Calculated properties

Q: What does LAK on r2SCAN geometries give for an O atom (bonded to 1 Ga and 3 Zn; 2.71 Å from the defect) at an O vacancy with one H 2.1 Å away (charge -1; as H on metal; the missing O was bonded to 1 Ga and 2 Zn; the metals nearest to the vacant site are Ga at 1.5 Å, Zn at 1.6 Å, Zn at 1.9 Å, Ga at 3.3 Å and Zn at 3.4 Å) in amorphous InGaZnO_x (In/Ga/Zn molar ratio 1/1/4) (remark: such values missed their lab check; a learned potential made the glass; it may ionize in a larger cell; metals trap two of the electrons, and in HSE06 such forms are almost never as stable as charge +1)?
A: The quadrupole coupling C_Q of ¹⁷O is 1.90 MHz.

Q: What does binary-encounter-Bethe (BEB) theory on G0W0 levels//ωB97X-D3(BJ) give for gaseous CoClBr (name: bromochlorocobalt) (remark: not checked against measurements)?
A: The peak total electron-impact ionization cross section is 10.4 Å² and the electron energy at the peak of the ionization cross section is 74 eV.

Q: What does rev-vdW-DF2 give for CH3 adsorbed on Al/Co-terminated CoAl(110) precovered with 6.6 Al(CH3) per nm² (0.91 nm² cell) (remark: this method missed its lab check on clean surfaces; the layer rearranges into a higher form than its reference, and a lower one may exist)?
A: The adsorption energy (negative if bound) is -1.33 eV and the change in adsorption energy from the clean surface (positive if weaker) is 0.97 eV.

Q: What does DFT-PBEsol give for Pca2₁ Hf0.5Zr0.5O2 with Al on 12.5% and Mo on 6.25% of the cation sites (stress-free, one quasi-random Hf13Zr13Al4Mo2O64 cell)?
A: The mean static permittivity (at fixed strain) is 27.6, the static permittivity along the long axis a (at fixed strain) is 21.0, the static permittivity along b (at fixed strain) is 30.9 and the static permittivity along the polar axis c (at fixed strain) is 30.9.

Q: What does hybrid DFT (HSE06) give for a substitutional barium atom (Ba_C) in diamond (carbon) (charge +2, 2 unpaired electrons) (remark: from a small supercell, whose images affect the defect strongly; one k-point may split these falsely by several percent)?
A: The on-site force constant of Ba (softest direction) is 27.7 eV/Å², the on-site force constant of Ba (intermediate direction) is 30.9 eV/Å² and the on-site force constant of Ba (stiffest direction) is 33.3 eV/Å².

Task: estimate the DFT (r2SCAN) result for a complex of a zinc atom occupying a gallium lattice site and an aluminum atom occupying a gallium lattice site (Zn_Ga–Al_Ga) in alpha-gallium nitride (charge -1) (remark: such values missed their lab check).
Answer: initial-state N 1s binding-energy shift from the perfect crystal (one atom 1.1 Å from the defect's centre) -1.12 eV, initial-state N 1s binding-energy shift from the perfect crystal (mean over 2 atoms 2.5 Å from the defect's centre) -0.54 eV, initial-state N 1s binding-energy shift from the perfect crystal (mean over 2 atoms 2.6 Å from the defect's centre) -0.86 eV, initial-state N 1s binding-energy shift from the perfect crystal (one atom 3.3 Å from the defect's centre) -0.53 eV and initial-state N 1s binding-energy shift from the perfect crystal (one atom 3.4 Å from the defect's centre) -0.84 eV

Task: estimate the hybrid DFT (HSE06) result for a (V_O + 2H) defect near the interface of orthorhombic Hf0.5Zr0.5O2(100) on an amorphous SiO2 layer (5.9 Å into the orthorhombic Hf0.5Zr0.5O2 from interface 1) (remark: one site in one model).
Answer: net spin moment (charge state +2) 0.00 μB

Task: estimate the CCSD(T)//ωB97X-D3(BJ) result for the Ti(CH3)Cl2 + CH3Cl abstraction channel of the gas-phase Ti(CH3)Cl3 + CH3 reaction (remark: the same calculation in ωB97M-V missed its lab check on activation energies; its basis overbinds saddles with such heavy atoms, so the barrier is probably too low).
Answer: activation enthalpy at 298 K (from separated reactants, doublet path) 66.9 kJ/mol